Compound & Symmetry & System & Theory & Remark & Result & experimental value \\
\hline
SrCaGe & P31m & Zr substituting for Sr, 1 in 9 & r2SCAN & - & substitutional energy 1.7 eV & - \\
Mg2Si & Fm-3m & - & HSE06 & - & calculated band gap 0.6 eV & band gap 0.77 eV (antifluorite, 0 K) \\
Mg5Bi & P-62m & (10-10)-oriented surface, 19.2 Å thick & PBEsol & - & D(E) averaged from about 0.2 eV below to about 0.2 eV above EF 0.521 states/eV per atom & - \\
FePd2Cu & I4/mmm & (100)-oriented surface, 9.7 Å thick & LDA (VWN) & - & D(E) averaged from about 0.2 eV below to about 0.2 eV above EF 0.791 states/eV per atom; DOS spin polarization near EF -65.31 %; largest local spin magnetic moment μ_spin 3.227 μB & - \\
In3Bi3SeS7 & Cm & - & r2SCAN & - & formation enthalpy -0.5 eV/atom & - \\
ScTaRuFe & F-43m & (110)-oriented surface, 8.7 Å thick & LDA & - & work function Φ 4.5 eV & - \\
Rh4Cu & R-3m & - & PET-OMAD-S (machine-learned potential) & - & average volume per atom 13 Å^3/atom & - \\
Cs2NiBr5 & I4mm & (100) surface, 11.3 Å film & r2SCAN+rVV10 & doubtful: it includes the strain energy of another functional's geometry & surface energy σ 0.2 J m⁻² & - \\